Simulation summary

According to LAK on r2SCAN geometries, the perfect dislocation of 60° character in InAs in F4̄3m (Burgers vector 1/2⟨110⟩, line along ⟨110⟩, glide plane (111), core structure: glide set, with a 5/7 ring and a single period, dipole array with cores 21 Å apart) (remark: not checked against measurements; the cell has little or no gap, so it may not be converged) has a line energy (core and elastic parts, mean of the As and In cores) of 0.768 eV/Å.
At the dielectric-dependent r2SCAN hybrid on r2SCAN geometries level, the non-dissociated screw dislocation in ZnSe in F4̄3m (Burgers vector 1/2⟨110⟩, line along ⟨110⟩, lowest core structure found, dipole array with cores 20 Å apart) (remark: not checked against measurements) shows a line energy (core and elastic parts) of 0.569 eV/Å.
According to r2SCAN on PBEsol geometries, the 60° dislocation with Burgers vector 1/2⟨110⟩ in Ag in Fm3̄m (Burgers vector 1/2⟨110⟩, line along ⟨110⟩, glide plane (111), dipole array with cores 25 Å apart) (remark: not checked against measurements) has a line energy (core and elastic parts) of 0.375 eV/Å.
At the GGA-PBEsol level, the 60° dislocation with Burgers vector 1/2⟨110⟩ in Al in Fm3̄m (Burgers vector 1/2⟨110⟩, line along ⟨110⟩, glide plane (111), dipole array with cores 24 Å apart) (remark: not checked against measurements) shows a line energy (core and elastic parts) of 0.374 eV/Å and an excess volume per unit length of 4.1 Å³/Å.
According to HSE06 on r2SCAN geometries, the perfect a/2⟨110⟩ edge dislocation with a ⟨110⟩ line on {001} in AlP in F4̄3m (Burgers vector 1/2⟨110⟩, line along ⟨110⟩, glide plane (001), core structure: 5/7 ring, dipole array with cores 19 Å apart) (remark: not checked against measurements; the crystal between the cell's cores is strongly sheared) has a line energy (core and elastic parts, mean of the Al and P cores) of 1.229 eV/Å.
At the RPBE on PBEsol geometries level, the 1/2⟨110⟩ dislocation with its line perpendicular to the Burgers vector in Pt in Fm3̄m (Burgers vector 1/2⟨110⟩, line along ⟨112⟩, glide plane (111), dipole array with cores 25 Å apart) (remark: not checked against measurements) shows a line energy (core and elastic parts) of 0.669 eV/Å.
According to RPBE, the 60° dislocation with Burgers vector 1/2⟨110⟩ in Ni in Fm3̄m (Burgers vector 1/2⟨110⟩, line along ⟨110⟩, glide plane (111), dipole array with cores 21 Å apart) (remark: not checked against measurements) has a line energy (core and elastic parts) of 0.754 eV/Å, a prelogarithmic elastic factor of 0.360 eV/Å and an excess volume per unit length of 1.9 Å³/Å.
At the r²SCAN level, the perfect dislocation of 60° character in CdTe in F4̄3m (Burgers vector 1/2⟨110⟩, line along ⟨110⟩, glide plane (111), core structure: glide set, with a 5/7 ring and a single period, dipole array with cores 22 Å apart) (remark: not checked against measurements) shows a line energy (core and elastic parts, mean of the Cd and Te cores) of 0.572 eV/Å, a prelogarithmic elastic factor of 0.210 eV/Å and an excess volume per unit length (mean of the Cd and Te cores) of -1.5 Å³/Å.